| formula | symmetry | system | theory | remark | result | lab value |
|---|---|---|---|---|---|---|
| In7GaGeP7 | P1 | far pair | mBEEF | doubtful | total spin moment m$_s$ of the cell 0.342 μB; largest local magnetic moment (spin contribution) 0.119 μB | - |
| Ni1 Y2 Zn1 | - | (110)-oriented slab, about 10 Å thick, with Sc for the outermost Y | HSE06 | - | calculated E$_g$ 0.00 eV | - |
| MnS2O6F2 | P-3 | sheet, 2 layers | r2SCAN+D3(BJ) | - | average nearest-neighbor distance ⟨d$_{NN}$⟩ 1.531 Å; thickness t measured between outermost atomic centres 13.08 Å; average layer spacing d$_{avg}$ 6.761 Å | - |
| Mn1 O6 Sr1 Te1 (11-20) surface | P312 | 10.2 Å film | HSE06 | - | ionization potential 7.45 eV | - |
| IrNiPd4 | Amm2 | - | r2SCAN | - | magnetization M 0.52 μB per atom | - |
| Ag1 Dy1 Te2 | P-42$_1$m | - | HSE06 | - | largest local magnetic moment (spin contribution) 5.011 μB | - |
| Hf1 S2 Te2 Zr1 | - | neutral Zr vacancy in a sheet, 36-atom cell | PBEsol | doubtful | WF 5.51 eV | - |
| Ag1 Ru5 Y6 | - | (001)-oriented slab, about 7 Å thick ({110} on the underlying cubic axes), with Rh for the outermost Ru | PBEsol | - | WF 3.59 eV | - |
| C1 N3 Nb2 V2 | P3m1 | - | HSE06 | - | calculated E$_g$ 0.00 eV | - |
| In3 Sn1 | I4/mmm | - | MACE-MPA-0 (machine-learned potential) | doubtful: it relaxed to a cell whose proportions differ from the given one's by over 8% | enthalpy of formation 0.01 eV atom⁻¹ | - |
| Bi1 O3 Sr1 | R3 | neutral Sr vacancy (site 1 of 2), 30-atom cell | r2SCAN | doubtful | total spin moment m$_s$ of the cell 0.251 μB; largest local magnetic moment (spin contribution) 0.039 μB | - |
| Ba1 O2 Y2 | I4/mmm | - | r2SCAN | - | enthalpy of formation -2.52 eV atom⁻¹ | - |
| Cd1 Hg4 Se1 Te4 | P1 | - | Stillinger-Weber (force field) | - | atomic volume 32.5 Å3/atom | - |
| ordered Al$_2$Te$_{1.5}$S$_{1.5}$ | Cm | - | PET-OMat-S (machine-learned potential) | - | atomic volume 28.7 Å3/atom | - |
| Al1 Ga2 N3 | P31m | neutral Al interstitial, 36-atom cell, from the pure elements | LDA | doubtful: it includes the strain energy of another functional's geometry | energy of formation 7.84 eV | - |
| cubic Y$_2$O$_3$ | - | - | HSE06 | - | enthalpy of formation -3.74 eV atom⁻¹ | formation enthalpy = -1905.3 kJ/mol, or -3.9494 eV/atom (298 K) |
| Zr3TiTe8 | - | Bi substituting for Te (next to 1 Ti and 2 Zr) in a sheet, 1 in 24 | r2SCAN | - | WF 5.12 eV | - |
| Ca1 La4 N4 (001) surface | I4/m | 5.3 Å film | SG4 | - | DOS within ~0.2 eV of E$_F$ 0.456 states/eV per atom | - |
| C1 Ni1 Pt1 Y2 | P4/mmm | Au substituting for Ni, 1 in 6 | HSE06 | - | ΔE$_{sub}$ 0.89 eV | - |
| Zr6NO2 | Pnnm | (001) surface, 14.6 Å film | r2SCAN | - | DOS within ~0.2 eV of E$_F$ 0.577 states/eV per atom | - |
| N1 Zr4 (110) surface | Cmce | 8.4 Å film | MS-B86bl | - | DOS within ~0.2 eV of E$_F$ 1.091 states/eV per atom | - |
| Pb5STe4 | Immm | - | r2SCAN | doubtful | directionally averaged hole effective mass (harmonic mean) 0.161 m_0 | - |
| Pt1 Si1 Sm1 | I4$_1$md | - | PBEsol | - | magnetization M 1.89 μB per atom | - |
| As2 Cs2 Ni1 | C2/c | Se substituting for As, 1 in 12 | r2SCAN+rVV10 | - | total spin moment m$_s$ of the cell 1 μB; largest local magnetic moment (spin contribution) 0.249 μB | - |